With SG4, we obtain for Hf2 Mo1 Ru1 in P4/mmm, no. 123 a density of states N(E) averaged over approximately EF ± 0.4 eV of 0.856 states/eV per atom.
Calculations on Se8 Sn2 Ta1 Ti1 in P2/m, no. 10 with LDA yield a density of states N(E) averaged over approximately EF ± 0.4 eV of 0.384 states/eV per atom.
Calculations on As substituting for N (site 3 of 4) in In5GaN4Sb2 in Cm (12.5% As) with r2SCAN+SOC yield a density of states N(E) averaged over approximately EF ± 0.4 eV of 0.122 states/eV per atom.
With PBEsol, we obtain for a neutral palladium vacancy (next to 8 Pd and 4 Sc) in La1 Pd6 Sc1 in P4/mmm, no. 123 (supercell size: 32 atoms) a density of states N(E) averaged over approximately EF ± 0.4 eV of 0.457 states/eV per atom.
Calculations on Ag1 Cu2 Pd6 V3 in Cmmm, no. 65 with BEEF-vdW yield a density of states N(E) averaged over approximately EF ± 0.4 eV of 0.931 states/eV per atom and an E_mix (ref. VPd2Ag and VPd2Cu, both P4/mmm) of 13.16 meV atom⁻¹.
Calculations on Cu1 Pt3 in C2/m, no. 12 with r2SCAN+D3(BJ) yield a density of states N(E) averaged over approximately EF ± 0.4 eV of 1.006 states/eV per atom.
Calculations on Al4 Nb11 Re1 in Cc, no. 9 (two widely spaced dopants) with LDA yield a density of states N(E) averaged over approximately EF ± 0.4 eV of 1.130 states/eV per atom.
With PBEsol, we obtain for a neutral tin vacancy in Ag5 In1 Sn1 in P4/mmm, no. 123 (supercell size: 28 atoms) (remark: doubtful) a density of states N(E) averaged over approximately EF ± 0.4 eV of 0.355 states/eV per atom.
Calculations on a neutral Zn interstitial in BaZn3Ga in I4mm (25-atom cell) with HSE12s yield a density of states N(E) averaged over approximately EF ± 0.4 eV of 0.369 states/eV per atom.
With rVV10, we obtain for MnWN2 in P63/mmc a density of states N(E) averaged over approximately EF ± 0.4 eV of 0.450 states/eV per atom, a spin polarisation in the vicinity of the Fermi level of -5.09 % and a maximum atom-resolved spin moment of 2.276 Bohr magnetons.
With optB88-vdW, we obtain for a neutral Ru-on-Ga antisite in YRu2Ga2B in P4/mmm (24-atom cell) a density of states N(E) averaged over approximately EF ± 0.4 eV of 0.484 states/eV per atom.
Calculations on Ag substituting for Rh in MgRh2NiC in P4/mmm (1 in 12) with HSE06 yield a density of states N(E) averaged over approximately EF ± 0.4 eV of 0.256 states/eV per atom.
With HSE06, we obtain for molybdenum on the magnesium site (11-fold site) in β′-Mg9Si5 (1 out of 18) a density of states N(E) averaged over approximately EF ± 0.4 eV of 0.181 states/eV per atom.
With PBEsol, we obtain for As2 Cu6 P1 S7 in P1, no. 1 (close dopant pair) a density of states N(E) averaged over approximately EF ± 0.4 eV of 0.309 states/eV per atom.
Calculations on Cd substituting for Pd in SrPdGe3 in I4mm (1 in 5) with r2SCAN yield a density of states N(E) averaged over approximately EF ± 0.4 eV of 0.297 states/eV per atom.
Calculations on Hf1 Mg1 Pd1 Zr1 in P4mm, no. 99 with LDA yield a density of states N(E) averaged over approximately EF ± 0.4 eV of 0.616 states/eV per atom.